formula  space group  system  functional  remark  result  measured
AlSb  F-43m  -  r2SCAN  -  mean lattice thermal conductivity at 300 K 62.30 W/(m K); mean lattice thermal conductivity at 300 K with a single isotope of each element 65.97 W/(m K)  thermal conductivity = 60 W/(m K) (298 K, undoped)
Ni2PdS4  Cmmm  at 6 GPa  PET-MAD-S 1.6 (machine-learned potential)  without LO-TO splitting  top optical phonon 345 cm⁻¹  -
palmierite-type strontium orthovanadate  -  -1.5% biaxial strain in the (10-10) plane  r2SCAN  without LO-TO splitting  top optical phonon 917 cm⁻¹  -
InGaAlSb<sub>3</sub>  Cc  -  MACE-MPA-0 (machine-learned potential)  -  energy of formation -0.1 eV per atom  -
BaSrPtBr  P2<sub>1</sub>/m  -  PBEsol  without LO-TO splitting  top optical phonon 135 cm⁻¹  -
LaPdSi  P-6m2  -1.2% uniaxial strain along [1-100]  HISS+SOC  -  density of states within about 0.2 eV of the Fermi level 0.494 states/eV per atom; mean Fermi velocity 5.655 10⁵ m/s; energy relative to the unstrained cell 0.850 meV/atom; uniaxial stress, positive in tension -1.007 GPa  -
Sr<sub>2</sub>BaGa  P4mm  -  PBEsol  -  elastic constant C13 11.18 GPa; elastic constant C33 23.16 GPa; elastic constant C44 12.47 GPa; Poisson's ratio (Hill average) 0.225; longitudinal speed of sound in a polycrystal 2.909 km/s; transverse speed of sound in a polycrystal 1.732 km/s  -
CdSiN<sub>2</sub>  I-42d  -  TPSS  -  energy of formation -0.6 eV per atom  -
CdCu<sub>2</sub>Zn<sub>2</sub>Se<sub>5</sub>  R3m  -  SevenNet-l3i5 (machine-learned potential)  -  volume 23 Å³ per atom  -
MgCu4Zn  F-43m  -  PET-OMat-S (machine-learned potential)  without LO-TO splitting  top optical phonon 332 cm⁻¹  -
CsTiO6Cl  P312  -  B1WC  -  theoretical smallest direct gap 2.945 eV  -
AgZnGa<sub>6</sub>  P4/mmm  -  PET-OMat-S (machine-learned potential)  -  volume 18 Å³ per atom  -
CsAuPbTe2  Cmme  -  SevenNet-0 (machine-learned potential)  without LO-TO splitting  top optical phonon 167 cm⁻¹  -
InGa2BAs4  Cm  -  r2SCAN  -  volume 22 Å³ per atom  -
Cd<sub>3</sub>S<sub>2</sub>Se  Cmc2<sub>1</sub>  -  SevenNet-l3i5 (machine-learned potential)  without LO-TO splitting  top optical phonon 262 cm⁻¹  -
zinc-blende cadmium(II) selenide  F-43m  -1.5% uniaxial strain along [110]  PBEsol  -  energy relative to the unstrained cell 0.884 meV/atom; uniaxial stress, positive in tension -0.672 GPa  -